First-principles data

| crystal | symmetry | theory | harmonic average of the effective mass of holes over crystal directions [m_0] | elastic constant C11 [GPa] | elastic constant C12 [GPa] | elastic constant C13 [GPa] | elastic constant C33 [GPa] | elastic constant C44 [GPa] |
|---|---|---|---|---|---|---|---|---|
| Tl₂NbIO₆ | R3m | DFT-PBEsol | 0.670 | 107.2 | 46.22 | 27.28 | 89.99 | 12.71 |